Simulation summary

Calculations on Fe3Pd2Pt4Ni3 (space group #10) with PET-OMat-S (machine-learned potential) yield a volume of 14 Å³/atom.
With DFT (r2SCAN), we obtain for Hf4TaN4 (space group #87) a C33 of 506.9 GPa, a C44 of 137.1 GPa, a polycrystalline Poisson's ratio ν (Hill average) of 0.248, a polycrystalline longitudinal sound velocity of 5.817 km/s, a polycrystalline shear wave velocity of 3.367 km/s and an elastic Debye temperature θD of 479.5 K.
Calculations on Mg2Ni10As3P (space group #5) (under biaxial strain of +3% in the (010) plane, other dimensions fixed) with DFT (r2SCAN) yield a density of states within about 0.4 eV of the Fermi energy of 0.637 states/eV per atom, a total energy per atom referenced to zero strain of 23.63 meV/atom and an average of the two in-plane principal stresses (tension taken as positive) of 9.071 GPa.
With DFT (LDA), we obtain for Pb2CdS2Se (space group #12) (remark: doubtful: it includes the strain energy of another functional's geometry) a heat of formation of -0.5 eV/atom.
Calculations on Sc2GeAt2 (space group #166) with r2SCAN+rVV10 (remark: doubtful: the gap is so narrow that the bands may be crossed or inverted) yield a calculated lowest direct bandgap of 0.910 eV.
With r2SCAN+rVV10, we obtain for Mo3Se2S2Te2 (space group #8) (4.5 GPa) a volume of 20 Å³/atom.
With DFT-PBEsol, we obtain for LaMn2Si2N (space group #65) a volume of 14 Å³/atom.
Calculations on BaPdSn2 (space group #63) with r2SCAN+SOC yield a density of states within about 0.2 eV of the Fermi energy of 0.503 states/eV per atom.
Calculations on Cd2AlBiO6 (space group #146) with hybrid DFT (HSE06) yield a volume of 12 Å³/atom.
With MACE-MPA-0 (machine-learned potential), we obtain for Re3Ge (space group #223) (remark: without LO-TO splitting) a highest Γ-point phonon frequency of 210 cm⁻¹.
Calculations on Al3S4 (space group #227) with DFT-PBEsol yield a heat of formation of -1.0 eV/atom.
With SevenNet-0 (machine-learned potential), we obtain for Sn3Te4 (space group #12) (4.5 GPa) a volume of 30 Å³/atom.
With PET-MAD-S 1.6+D3(BJ) (machine-learned potential), we obtain for calcium astatide (CaAt2) (space group #164) a C44 of 7.99 GPa and a polycrystalline Poisson's ratio ν (Hill average) of 0.269.
With PET-OMat-S (machine-learned potential), we obtain for Mo3Co2NiSi3 (space group P3m1) a Hill shear modulus of 40.18 GPa, a Hill-averaged Young's modulus of 112.1 GPa, a C11 of 212.5 GPa, a C12 of 157.8 GPa, a C13 of 155.8 GPa and a C33 of 252.1 GPa.
With DFT-PBEsol, we obtain for CsTcBr6 (space group #166) (constrained to the CsTcCl6 lattice) a density of states within about 0.2 eV of the Fermi energy of 0.796 states/eV per atom.
Calculations on RbKH2I4 (space group #97) (I422-type order, 100% pairs of dissimilar atoms) with hybrid DFT (HSE06) yield a cell parameter a of 8.156 Å, a c-axis length of 9.119 Å, a density of 3.472 g/cc and a mean nearest-neighbour distance of 2.380 Å.
Calculations on GaSF (space group P3m1) with DFT (LDA) yield an electron effective mass of 0.26 m0.
Calculations on Rb2LaReN4 (space group #82) with DFT (r2SCAN) yield a volume of 22 Å³/atom.
With DFT (r2SCAN), we obtain for MgFeF6 (space group #148) (remark: doubtful: the average over energy may be far from the value at the Fermi level itself, and can even change the other way) a density of states within about 0.2 eV of the Fermi energy of 0.624 states/eV per atom.
Calculations on NiCu2 (space group #65) (constrained to the NiAu2 lattice) with LDA (VWN) yield a density of states within about 0.2 eV of the Fermi energy of 1.178 states/eV per atom.
With DFT (r2SCAN), we obtain for WTi8 (space group #139) a calculated band gap of 0.0 eV.
With hybrid DFT (HSE06), we obtain for Ti2ZrMoSe8 (space group #12) (+1.5% equibiaxial strain in (100)) a calculated band gap of 0.0 eV.
Calculations on Hf2Ir2Co2InPb (space group #115) with DFT (r2SCAN) yield a density of 14.20 g/cc, a mean nearest-neighbour distance of 2.761 Å, a cell parameter a of 4.627 Å, a c-axis length of 6.452 Å and a mean bond length between the Pb site and its 14 nearest neighbours of 3.044 Å.
Calculations on anti-rutile dititanium nitride (-1.2% equibiaxial strain in (110)) with DFT-PBEsol yield a calculated band gap of 0.0 eV.